Calculated properties

Within PW91, Mn2STe (R3m) is found to have a theoretical energy band gap of 0.0 eV.

ordered Sn$_{0.25}$Ge$_{0.75}$ (P$\bar{4}$m2) (+1% (110) biaxial strain) was studied in PBE, where its volume per atom equals 28 A^3/atom.

bcc iron (uniaxial strain ε = -1.2% along [001]) was studied in LAK, where its near-Fermi-level density of states (DOS, window half-width ≈ 0.2 eV) equals 0.589 states/eV per atom, its Fermi-surface average of v$_F$ equals 5.176 10⁵ m/s, its near-E$_F$ spin polarization equals -64.65 % and its largest local spin magnetic moment μ$_{spin}$ equals 2.651 Bohr magnetons. In the lab, unstrained Fe (Im-3m) shows an ordered moment of 2.18 μB (for Fe, spin moment, 3d plus 4s, neutron diffraction).

ordered In$_{0.75}$Ga$_{0.25}$Te (I422) (+1.5% (001) biaxial strain) was studied in PET-MAD-S 1.6 (machine-learned potential), where its energy relative to the unstrained structure equals 1.780 meV/atom and its mean in-plane stress σ$_∥$ (positive = tensile) equals 0.581 GPa.